First-principles data

| Formula | Space group | Method | Average volume per atom [Å³ per atom] |
|---|---|---|---|
| cubic K3TeF | #221 | PBEsol | 28 |